DFT results

crystal; case; theory; Mg–N(NH₃) WBI; Wiberg index for the magnesium–hydroxide bond; WBI for the Mg–O_water bond
aqueous [Mg(NH3)(OH)(H2O)4]⁺; octahedral, singlet; ωB97M-V/SMD//B3LYP-D4 with no outer waters; 0.11; 0.15; 0.08